At the r2SCAN level, Ba4Nb2O9 (space group P63/m) shows a shear modulus of 33 GPa and a Young's modulus of 88 GPa.